{"compound": "amorphous ternary oxide containing gallium and zinc in a mole ratio of 5 to 1", "system": "O atom (neighbours Ga at 1.84 Å (which has 4 O), Ga at 1.89 Å (4 O), Ga at 1.92 Å (4 O); 2.33 Å from the defect) at an O vacancy (charge +2; the missing O was bonded to 3 Ga; nearest metals Ga at 1.9 Å, Ga at 2.2 Å, Ga at 2.3 Å, Ga at 3.0 Å and Ga at 3.5 Å)", "method": "r2SCAN ΔSCF", "remark": "not checked against measurements; a learned potential made the glass; without the cell's charged background, about 0.2 eV higher per unit of positive charge", "ΔEB(O 1s) with respect to the pristine-film O average [eV]": 0.84}
{"compound": "amorphous ternary oxide containing indium and zinc in a mole ratio of 1 to 1", "system": "O atom (of those within 4 Å) whose 1s level changes most at an O vacancy holding two H (charge 0)", "method": "r2SCAN ΔSCF", "remark": "not checked against measurements; a learned potential made the glass; some sites aren't minima in HSE06; some sites include a lasting rearrangement of the glass", "O 1s BE shift vs. the defect-free film's O mean (average of 7 sites) [eV]": 0.01, "lowest of 7 site-resolved oxygen 1s binding-energy shifts, with the oxygen mean in the defect-free film taken as zero [eV]": -0.19, "highest O 1s core-level shift among 7 sites, relative to the mean O 1s binding energy of the defect-free film [eV]": 0.42, "O 1s binding energy shift scatter (1σ, 7 sites) [eV]": 0.21}
{"compound": "monoclinic ZrO2(010) between TiN(001) electrodes with 5.5 more O per nm²", "system": "O atom (bonded to 3 Zr at 2.09 to 2.11 Å; 2.8 Å from the defect's centre; 4.7 Å into the monoclinic ZrO2(010) from the electrode's outer plane) at interstitial O (4.3 Å into the monoclinic ZrO2(010) from the electrode's outer plane) in a stack", "method": "r2SCAN ΔSCF", "remark": "atoms' shifts narrowly missed their lab check; one small model of the interface; includes a wider rearrangement of the stack; the shift's zero is unsure by a few tenths of an eV", "O 1s CLS vs. the average BE 3–5.5 Å from the metal in defect-free m-ZrO2(010) [eV]": -0.27}
{"compound": "a-InGaZnO (In:Ga:Zn = 5:1:6)", "system": "O atom (neighbours Zn at 1.98 Å (which has 4 O), Zn at 1.98 Å (4 O), Zn at 2.07 Å (4 O), In at 2.17 Å (5 O); 2.45 Å from the defect) at an O vacancy holding one H (charge +1; as H on metal; the missing O was bonded to 2 In and 2 Zn; nearest metals In at 1.8 Å, In at 2.1 Å, Zn at 2.4 Å, Zn at 2.7 Å and Zn at 2.9 Å)", "method": "r2SCAN ΔSCF", "remark": "not checked against measurements; a learned potential made the glass; includes a lasting rearrangement of the glass; without the cell's charged background, about 0.2 eV higher per unit of positive charge", "ΔEB(O 1s) with respect to the pristine-film O average [eV]": 0.76}
{"compound": "α-cristobalite SiO2(101) with 4.9 NH2 per nm²", "system": "O atom (bonded to N and Si of the surface) of reacted atomic O (turned into H2NO (with NH2 from the slab, on Si)), coverage 0.61 per nm²", "method": "r2SCAN ΔSCF on r2SCAN+rVV10 geometries", "remark": "not checked against measurements; one of several forms of this termination; the surface is metastable, as it has a lower form; other products may be lower", "O 1s binding energy shift relative to O bonded to 2 H in gas-phase H2O [eV]": -2.77, "initial-state part of BE(O 1s) − BE(1s of O bonded to 2 H in H2O gas) [eV]": -0.29, "core-hole screening part of the O 1s CLS relative to O coordinated to 2 H in an isolated H2O molecule [eV]": -2.48}
{"compound": "In2O3 in the amorphous state", "system": "O atom (of a hydroxyl; neighbours In at 2.10 Å (which has 6 O), In at 2.27 Å (6 O), In at 2.48 Å (7 O); H at 0.973 Å; 0.97 Å from the defect) at interstitial H (charge +1; as a hydroxyl; nearest metals In at 2.4 Å, In at 2.4 Å, In at 2.5 Å, In at 2.7 Å and In at 3.5 Å)", "method": "LAK ΔSCF on r2SCAN geometries", "remark": "a learned potential made the glass; the structure isn't a minimum in HSE06; without the cell's charged background, about 0.2 eV higher per unit of positive charge", "ΔEB(O 1s) with respect to the pristine-film O average [eV]": 2.07}
{"compound": "orthorhombic Hf0.5Zr0.5O2(100) on amorphous SiO2", "system": "O atom (bonded to 2 Hf at 2.01 to 2.28 Å and 1 Zr at 2.09 Å; 3.2 Å from the defect's centre; 2.9 Å into the orthorhombic Hf0.5Zr0.5O2 from the interface) at an O vacancy (charge -2; 4.5 Å into the orthorhombic Hf0.5Zr0.5O2 from the interface) in a stack", "method": "HSE06 ΔSCF", "remark": "atoms' shifts narrowly missed their lab check; one small model of the interface; the alloy is an ordered stand-in", "O 1s BE shift with respect to the mean line of pristine o-Hf0.5Zr0.5O2 [eV]": -1.06}
{"compound": "Ga2O3 in the amorphous state", "system": "O atom (of a hydroxyl; neighbours Ga at 1.87 Å (which has 4 O), Ga at 1.98 Å (5 O); H at 0.967 Å; 0.97 Å from the defect) at interstitial H (charge +1; as a hydroxyl; nearest metals Ga at 2.4 Å, Ga at 2.4 Å, Ga at 2.8 Å, Ga at 3.0 Å and Ga at 3.3 Å)", "method": "r2SCAN ΔSCF", "remark": "a learned potential made the glass; without the cell's charged background, about 0.2 eV higher per unit of positive charge", "ΔEB(O 1s) with respect to the pristine-film O average [eV]": 1.73}
{"compound": "a-SiO2/a-InGaZnO4 stack (model 2)", "system": "O atom (bonded to 2 Si at 1.62 to 1.64 Å and 1 In at 2.48 Å; 5.0 Å from the defect's centre; 0.5 Å into the amorphous SiO2 from the interface) at an O vacancy (charge 0; 2.9 Å into the amorphous SiO2 from the interface) in a stack", "method": "PBEsol ΔSCF on HSE06 geometries", "remark": "atoms' shifts narrowly missed their lab check; one small model of the interface; includes a wider rearrangement of the stack; atoms move off their sites; the carrier is trapped on other atoms nearby; not converged with the cell's size", "defect-induced shift in the O 1s binding energy of the same atom [eV]": 1.72, "initial-state O 1s binding energy shift relative to the same atom in the defect-free structure [eV]": 1.04}
{"compound": "amorphous In-Ga-Zn oxide (In:Ga:Zn = 3:1:1)", "system": "O atom (neighbours In at 2.09 Å (which has 4 O), In at 2.10 Å (5 O), Ga at 2.10 Å (5 O), In at 2.15 Å (6 O); 2.67 Å from the defect) at an O vacancy with one H 2.2 Å away (charge -1; as H on metal; the missing O was bonded to 4 In; the metals nearest to the vacant site are In at 1.8 Å, In at 2.0 Å, In at 2.4 Å, In at 2.6 Å and In at 3.7 Å)", "method": "LAK ΔSCF on r2SCAN geometries", "remark": "not checked against measurements; a learned potential made the glass; it may ionize in a larger cell; metals trap two of the electrons, and in HSE06 such forms are almost never as stable as charge +1; without the cell's charged background, about 0.2 eV higher per unit of positive charge", "ΔEB(O 1s) with respect to the pristine-film O average [eV]": -0.24}
{"compound": "amorphous Ga-Zn oxide (Ga:Zn = 1:5)", "system": "O atom (neighbours Zn at 1.88 Å (which has 3 O), Ga at 1.94 Å (4 O), Zn at 2.13 Å (5 O), Zn at 2.15 Å (4 O); 2.12 Å from the defect) at an O vacancy (charge +2; the missing O was bonded to 4 Zn; nearest metals Zn at 1.9 Å, Zn at 2.0 Å, Zn at 2.3 Å, Zn at 2.4 Å and Ga at 2.9 Å)", "method": "HSE06 ΔSCF on r2SCAN geometries", "remark": "not checked against measurements; a learned potential made the glass; without the cell's charged background, about 0.2 eV higher per unit of positive charge", "ΔEB(O 1s) with respect to the pristine-film O average [eV]": 0.61}
{"compound": "alpha-Al2O3", "space_group": "R-3c", "system": "Ge on Al's site next to Zr on Al's site, charge 0, atom: O with 2 Al at 1.78 Å and 1 Zr at 2.05 Å, 2.0 Å from the defect", "method": "r2SCAN ΔSCF", "remark": "such values missed their lab check", "change in oxygen 1s binding energy from its perfect-crystal value [eV]": -1.02, "initial-state term of ΔEB(O 1s) (defective minus perfect crystal) [eV]": -0.61, "final-state contribution to the O 1s core-level shift relative to the perfect crystal [eV]": -0.41}